DFT results

LiCr3Fe2O8 [R3m] by PBE+U → net moment 0.64 μB/atom; vs expt.: Li0.5FeCr1.5O4 (alloy, spinel): saturation moment per atom 0.0786 μB